Calculated properties

Task: estimate the AM05 result for a substitutional Sn dopant (Sn$_\text{Al}$) in Al (space group Fm$\bar{3}$m) (1 in every 27 substituted) (remark: doubtful).
Answer: substitution energy 0.9 eV

Q: What does GGA-PBE give for Mn incorporated on the Ti sublattice (Mn$_\text{Ti}$) in N3 Ti2 Zr1 (space group I4/mmm) (1 in every 10 substituted)?
A: The substitution energy is 3.0 eV.

Task: estimate the PET-OMAD-S (machine-learned potential) result for Sn incorporated on the P sublattice (Sn$_\text{P}$) in ordered InAs$_{0.25}$P$_{0.75}$ (space group P$\bar{4}$3m) (1 in every 12 substituted).
Answer: substitution energy 1.4 eV

Task: estimate the DFT-LDA result for In incorporated on the Zr sublattice (In$_\text{Zr}$) in t-ZrO$_{2}$ (1 in every 8 substituted) (remark: doubtful: it includes the strain energy of another functional's geometry).
Answer: substitution energy 8.4 eV

Task: estimate the AM05 result for As incorporated on the Si sublattice (As$_\text{Si}$) (site 3 of 3) in ordered Zr$_{0.25}$Ti$_{0.75}$Si (space group Cmc2$_{1}$) (1 in every 16 substituted) (remark: doubtful: it includes the strain energy of another functional's geometry).
Answer: substitution energy 0.4 eV

Task: estimate the GGA-PBEsol result for As substituting for Ge in Si4C3Ge (space group Amm2) (1 in 4) (remark: doubtful).
Answer: substitution energy -0.6 eV

Q: What does r²SCAN+D4 give for In incorporated on the Ga sublattice (In$_\text{Ga}$) in Al1 As3 B1 Ga1 (space group P3m1) (1 in every 9 substituted)?
A: The substitution energy is 0.7 eV.

Task: estimate the GGA-PBEsol result for Hf substituting for Ta in TaW2Si6 (space group C2/m) (1 in 5).
Answer: substitution energy 0.3 eV

Task: estimate the PET-OMat-S (machine-learned potential) result for Ge incorporated on the Ga sublattice (Ge$_\text{Ga}$) (site 2 of 4) in As4 Cd1 Ga4 Se1 (space group Cm) (1 in every 12 substituted).
Answer: substitution energy 0.9 eV

Task: estimate the MACE-MPA-0+D3(BJ) (machine-learned potential) result for Hg substituting for Al (site 1 of 2) in Sc3GaAl2N6 (space group P1) (1 in 4).
Answer: substitution energy 5.7 eV

Task: estimate the r²SCAN+D3(BJ)-ATM result for Pt substituting for Au in Mo6IrAu (space group Pm-3) (1 in 4).
Answer: substitution energy -1.2 eV

Task: estimate the GGA-PBEsol result for La incorporated on the Ce sublattice (La$_\text{Ce}$) in Ce2 S6 Zr1 (space group P$\bar{3}$m1) (1 in every 8 substituted).
Answer: substitution energy 0.0 eV

Task: estimate the r²SCAN result for Sn substituting for Ge in WGeSi (space group I4mm) (1 in 9) (remark: doubtful: it includes the strain energy of another functional's geometry).
Answer: substitution energy 1.2 eV

Q: What does rev-vdW-DF2 give for Ga incorporated on the Si sublattice (Ga$_\text{Si}$) in B20 RuSi (1 in every 16 substituted) (remark: doubtful: it includes the strain energy of another functional's geometry)?
A: The substitution energy is 0.7 eV.

Q: What does r²SCAN give for Al substituting for Si in MgZnSiO4 (space group Imma) (1 in 8)?
A: The substitution energy is 0.5 eV.

Q: What does MACE-MPA-0 (machine-learned potential) give for Hg substituting for Sc in a sheet of GeSc2Te4 (1 in 8)?
A: The substitution energy is 2.3 eV.

Task: estimate the optB88-vdW result for Pd incorporated on the Ru sublattice (Pd$_\text{Ru}$) in orthorhombic RuB$_{2}$ (1 in every 16 substituted) (remark: doubtful: it includes the strain energy of another functional's geometry).
Answer: substitution energy 2.3 eV

Q: What does PET-OMat-S+D3(BJ) (machine-learned potential) give for C substituting for As in omeiite (OsAs2) (space group Pnnm) (1 in 16)?
A: The substitution energy is 3.8 eV.

Task: estimate the r²SCAN+SOC result for F incorporated on the N sublattice (F$_\text{N}$) (next to 2 Hf and 4 Ti) in C2 Hf3 N2 Ti1 (space group P4mm) (1 in every 8 substituted) (remark: doubtful: it includes the strain energy of another functional's geometry).
Answer: substitution energy -0.9 eV

Task: estimate the PET-OMat-S (machine-learned potential) result for Ag incorporated on the Cu sublattice (Ag$_\text{Cu}$) in Al1 Cu1 (space group R$\bar{3}$m) (1 in every 16 substituted).
Answer: substitution energy 0.3 eV

Task: estimate the r²SCAN result for Hf incorporated on the Zr sublattice (Hf$_\text{Zr}$) in N1 Zr2 (space group P4$_{2}$/mnm) (1 in every 16 substituted).
Answer: substitution energy 0.0 eV

Q: What does PET-MAD-S 1.6 (machine-learned potential) give for Ge incorporated on the Si sublattice (Ge$_\text{Si}$) in CrB-type CaSi (space group Cmcm) (1 in every 16 substituted)?
A: The substitution energy is -0.3 eV.

Task: estimate the SevenNet-0 (machine-learned potential) result for In substituting for Al (4-fold site) in sillimanite (Al2SiO5) (space group Pnma) (1 in 8).
Answer: substitution energy 4.8 eV

Q: What does optB88-vdW give for Sb substituting for Te in 2H-MoTe2 (space group P63/mmc) (1 in 16) (remark: doubtful: it includes the strain energy of another functional's geometry)?
A: The substitution energy is 1.1 eV.